Computed values

Crystal & Symmetry & Case & Method & Remark & Result \\
\hline
sinoite (Si$_{2}$ON$_{2}$) & - & V$_{Si}$ & r2SCAN with HSE06 band edges & further charges may be stable & (0/+) CTL above the VBM 1.20 eV; (0/+) CTL below the CBM 5.40 eV; (2-/0) CTL above the VBM 2.62 eV; (2-/0) CTL below the CBM 3.99 eV; (3-/2-) CTL above the VBM 4.14 eV; (3-/2-) CTL below the CBM 2.46 eV \\
Zn$_{3}$WN$_{4}$ & Pmn2$_{1}$ & Ce$_{Zn}$, 2a site at (0, 0.17, 0) & hybrid DFT (HSE06) & - & (+/2+) CTL above the VBM 1.06 eV; (+/2+) CTL below the CBM 2.79 eV; (0/+) CTL above the VBM 3.37 eV; (0/+) CTL below the CBM 0.47 eV; (-/0) CTL above the VBM 3.73 eV; (-/0) CTL below the CBM 0.12 eV \\
Sr2DyNbO6 & P21/c & interstitial H & hybrid DFT (HSE06) & 4f levels left out & (-/+) CTL above the VBM 4.21 eV; (-/+) CTL below the CBM 0.66 eV \\
cubic Y2O3 & Ia-3 & Al on Y's site next to Al on Y's site & hybrid DFT (HSE06) & the host may rearrange around Al_Y–Al_Y(+2) & (+/2+) CTL above the VBM 0.79 eV; (+/2+) CTL below the CBM 4.87 eV \\
Sn$_{2}$TeSe$_{6}$ & C2/m & H$_{i}$ & hybrid DFT (HSE06) & - & (0/+) CTL above the VBM 0.59 eV; (0/+) CTL below the CBM 0.00 eV \\
wurtzite GaN & - & (Be$_{Ga}$–Mn$_{Ga}$) defect complex & hybrid DFT (HSE06) & - & (0/+) CTL above the VBM 0.95 eV; (0/+) CTL below the CBM 2.25 eV; (-/0) CTL above the VBM 1.33 eV; (-/0) CTL below the CBM 1.86 eV; (2-/-) CTL above the VBM 2.14 eV; (2-/-) CTL below the CBM 1.06 eV \\
SrGa$_{2}$Ge$_{2}$O$_{8}$ & P2$_{1}$/c & Mg$_{Ga}$, 4e site (0.43, 0.08, 0.73) & hybrid DFT (HSE06) & - & (-/0) CTL above the VBM 1.22 eV; (-/0) CTL below the CBM 3.93 eV \\
Ag1 As1 O5 Sn1 & C2/c & Sn antisite on the Ag site (Sn_Ag) & hybrid DFT (HSE06) & further charges may be stable & (0/+) CTL above the VBM 2.25 eV; (0/+) CTL below the CBM 0.04 eV \\
LiHo$_{3}$Ge$_{2}$O$_{8}$F$_{2}$ & C2/c & S$_{F}$ & r2SCAN with HSE06 band edges & further charges may be stable; 4f levels left out & (+/3+) CTL above the VBM 2.41 eV; (+/3+) CTL below the CBM 3.77 eV; (0/+) CTL above the VBM 2.48 eV; (0/+) CTL below the CBM 3.70 eV; (-/0) CTL above the VBM 2.65 eV; (-/0) CTL below the CBM 3.53 eV \\
LaHPo & P-6m2 & interstitial Po & hybrid DFT (HSE06) & further charges may be stable & (2+/4+) CTL above the VBM 0.17 eV; (2+/4+) CTL below the CBM 2.06 eV; (+/2+) CTL above the VBM 0.92 eV; (+/2+) CTL below the CBM 1.31 eV; (0/+) CTL above the VBM 1.11 eV; (0/+) CTL below the CBM 1.12 eV \\
ZnAlAsSe & R3m & Si$_{Al}$ & hybrid DFT (HSE06) & further charges may be stable & (0/+) CTL above the VBM 2.40 eV; (0/+) CTL below the CBM 0.02 eV \\
AgCuS & Pnma & Cu$_{i}$ & hybrid DFT (HSE06) & - & (0/+) CTL above the VBM 1.13 eV; (0/+) CTL below the CBM 0.09 eV \\